hydroxylated hexagonal La₂O₃(0001) at a coverage of 10.0 OH per nm², band of the bend of OH bonded to Hf and two La (the 4th highest in wavenumber of 4 such; one mode per cell) at the reacting site before the step O-HfCl3* + H2O → O-HfCl2(OH)* + HCl (earlier: HfCl4 binds at O-H and loses Cl as HCl), 1.2 nm² cell by r2SCAN+rVV10 (remark: such values missed their lab check in r2SCAN+rVV10; one of several forms of this termination; less sure, as it couples to atoms that were held) -> harmonic vibrational frequency 560 cm-1
interfacial Ti in coherently matched Rh(111)/Ru(0001), one solute atom per 0.75 nm², matched at 1:1 surface cells, rotated by 0°, Ru strained by -0.6% and -0.6% by RPBE (remark: the same calculation in r2SCAN missed its lab check; an idealized interface, with no sites tried inside the Ru; the conductor would break within itself first) -> solute-induced change in the work of separation per solute atom in the Rice-Wang model, solute on the Ru side after fracture (negative = embrittling) 1.67 eV
amorphous InGaZnO4 of low density (4.75 g/cm³), Zn atom (neighbours O at 1.90 and 1.93 Å; nearest metal Zn at 2.74 Å; 2.34 Å from the defect) with the most spin in its sphere at an O vacancy holding one H (charge 0; as H on metal; the missing O was bonded to 1 In and 3 Zn; nearest metals Zn at 1.8 Å, Zn at 1.9 Å, In at 2.1 Å, Zn at 2.3 Å and Zn at 3.4 Å) by r2SCAN (remark: a learned potential made the glass; this form is never the stable one in HSE06) -> s-projected atomic spin population (PAW sphere) 0.079 electrons, p-orbital spin population in the atom's PAW sphere 0.062 electrons, d component of the site-projected spin magnetisation (PAW sphere) 0.014 electrons
polar orthorhombic (Pca21) Hf0.5Zr0.5O2 with uncompensated vacancies on 1.56% of the O sites, clamped to the polar phase's (001) plane at +2% biaxial strain, in its own lowest orientation, one quasi-random Hf16Zr16O63 cell by r2SCAN+rVV10 -> mean Hf charge state from Bader partitioning, positive for electron loss 2.73 e, mean Zr charge state from Bader partitioning, positive for electron loss 2.62 e, mean O charge state from Bader partitioning, positive for electron loss -1.36 e